First-principles data

triclinic C4H10NO5P (P-1) by r2SCAN+rVV10 → energy above the hull (EAH) 218 meV/atom, cohesive energy 4.36 eV per atom, density 1.68 g/cm^3